Simulation summary

Calculations on PuIr2Si2 (space group P4/nmm) with r²SCAN (remark: not the ground state) yield a volume of 16.8 Å³ per atom. Calculations on a neutral Zr vacancy in ZrNb2C3 (space group Immm) (30-atom cell) with r²SCAN yield a mean outward displacement of first-shell atoms from the defect site of 0.036 Å and a max. displacement of host atoms of 0.120 Å. With PBEsol, we obtain for a neutral Sb-on-Ti antisite defect (13-fold site) in Ti6VSb2 (space group P-62m, #189) (27-atom simulation cell, with respect to the elemental phases) a formation energy E_f of 1.57 eV. Calculations on In substituting for Si (site 3 of 3) in Fe11Si5 (space group Pm-3m) (1 in 10) with PBEsol yield a N(E) within ~0.4 eV of E_F of 0.816 states/eV per atom, a spin polarisation of the electronic states near the Fermi level of 35.17 %, a total spin magnetic moment of the cell of 23.66 μ_B and a largest local magnetic moment (spin contribution) of 2.608 μ_B. With r²SCAN, we obtain for a sheet of ZrSn2Se6 (space group R-3, #148) (3 layers thick) an ionisation energy of 6.40 eV. With r²SCAN, we obtain for N substituting for O (site 7 of 8) in Ca2Ru3O8 (space group P1) (1 in 16) a substitutional energy of 2.76 eV. With r²SCAN, we obtain for Na4AgI5 (space group R-3m, #166) a lattice parameter a of 4.519 Å and a lattice parameter c of 55.31 Å. Calculations on Ag2GeS2Se (space group Cmc21, #36) with r²SCAN+D3(BJ) (remark: doubtful) yield a harmonic mean of the directional hole effective masses of 0.832 m₀.